First-principles data

Formula	Space group	System	Method	Result
L10 FeNi(001)	-	outermost layer Fe, subsurface Ni and, on the other side, outermost layer Ni, subsurface Fe	r²SCAN	mean surface energy 2.64 J/m²; mean tensile surface stress averaged over directions 2.1 N/m
Ag2MgGeTe4	I-42m	(110) surface, ending in Te over 2 Ag and, on the other side, ending in MgGeTe2 over Te	r2SCAN+rVV10	mean surface energy 0.48 J/m²; mean tensile surface stress averaged over directions 0.8 N/m
Zr₃Pd₄Bi₂Sb₂(101)	I4̄2m, tetragonal	outermost layer Bi, subsurface Pd and, on the other side, outermost layer Pd, subsurface ZrSb	r²SCAN	mean surface energy 1.27 J/m²; mean tensile surface stress averaged over directions 1.1 N/m
SrAgZn	Imm2	(101) surface, ending in 2 Zn over 2 Ag and, on the other side, ending in Sr over Sr and 2 Ag	r²SCAN	mean surface energy 0.82 J/m²; mean tensile surface stress averaged over directions 0.3 N/m
Zr₅AlPb₂(110)	I4/mcm, tetragonal	outermost layer Zr₂Pb₂, subsurface 2 Zr and, on the other side, outermost layer 2 Zr, subsurface Pb	r²SCAN	mean surface energy 1.43 J/m²; mean tensile surface stress averaged over directions 1.7 N/m
Ba14Cu2In4N7	P2/m	(010) surface, ending in 2 Ba (out of Ba7CuN2) over 2 In and, on the other side, ending in Ba5CuN2 (out of Ba7CuN2) over Ba9CuN6, Ba7CuN2, 2 In, Ba5CuIn4N4, 2 In, Ba7CuN2, Ba9CuN6, Ba7CuN2 and 2 In	r2SCAN+rVV10	mean surface energy 0.68 J/m²; mean tensile surface stress averaged over directions 0.3 N/m
La₂Cu₃Ga(001)	Fmmm, orthorhombic	outermost layer CuGa, subsurface 2 Cu and, on the other side, outermost layer 2 La, subsurface CuGa	r²SCAN	mean surface energy 1.24 J/m²; mean tensile surface stress averaged over directions 0.9 N/m
C4H10N2O10Zn	C2/c	(001) surface, ending in 2 O over O, N and Zn and, on the other side, ending in H over O and H	r2SCAN+rVV10	mean surface energy 0.35 J/m²; filled surface states above valence top 0.50 eV; mean tensile surface stress averaged over directions 0.2 N/m
Ba8ZrTi7O24	I4mm	(100) surface, ending in ZrTi7O16 over Ba8O8 and, on the other side, ending in Ba8O8 over ZrTi7O16	r²SCAN	mean surface energy 1.12 J/m²; filled surface states above valence top 0.85 eV; mean tensile surface stress averaged over directions 1.9 N/m
RbAgUS₃(001)	Cmcm, orthorhombic	outermost layer RbAgS, subsurface S and, on the other side, outermost layer S, subsurface U	r2SCAN+rVV10	mean surface energy 0.65 J/m²; mean tensile surface stress averaged over directions -0.1 N/m
cubic barium tin oxide(100)	Pm3̄m, cubic	outermost layer BaO, subsurface SnO₂ and, on the other side, outermost layer SnO₂, subsurface BaO	r²SCAN	mean surface energy 1.21 J/m²; filled surface states above valence top 0.31 eV; empty surface states below conduction bottom 0.70 eV; mean tensile surface stress averaged over directions 2.2 N/m
Ba6SnNb4O18	R-3m	(10-17) surface, ending in BaO over O, BaO, BaO and Ba and, on the other side, ending in BaO over O and Ba	r²SCAN	mean surface energy 1.01 J/m²; filled surface states above valence top 0.41 eV; empty surface states below conduction bottom 0.46 eV; mean tensile surface stress averaged over directions 1.9 N/m
ZrNbO4	I41md	(101) surface, ending in O over NbO2, O and Nb and, on the other side, ending in Zr over O	r²SCAN	mean surface energy 1.48 J/m²; mean tensile surface stress averaged over directions 1.7 N/m
YPd₂GeSi(101)	I4mm, tetragonal	outermost layer Y, subsurface Pd and, on the other side, outermost layer Pd, subsurface Si	r²SCAN	mean surface energy 1.51 J/m²; mean tensile surface stress averaged over directions 0.6 N/m
L21 Rh₂MnGe(100)	-	outermost layer 2 Rh, subsurface MnGe and, on the other side, outermost layer MnGe, subsurface 2 Rh	r²SCAN	mean surface energy 2.08 J/m²; mean tensile surface stress averaged over directions 3.8 N/m
Sr₂MgGa₇(100)	P4̄m2, tetragonal	outermost layer SrMgGa₃, subsurface SrGa₄ and, on the other side, outermost layer SrGa₄, subsurface SrMgGa₃	r²SCAN	mean surface energy 0.83 J/m²; mean tensile surface stress averaged over directions 1.4 N/m